DFT results

## Pt2SiGe2 (Cm)
BEEF-vdW results
volume: 19 Å³/atom

## LuZrTi2P2 (I4mm), +1.5% biaxial strain in the (001) plane
optB88-vdW results
volume: 17 Å³/atom

## ordered In$_{0.4}$Ga$_{0.6}$Sb$_{0.2}$As$_{0.8}$ (R3m)
HSEsol results
volume: 26 Å³/atom

## ordered In$_2$Se$_{2.5}$S$_{0.5}$ (Cm)
HSE06+D3(BJ) results
volume: 24 Å³/atom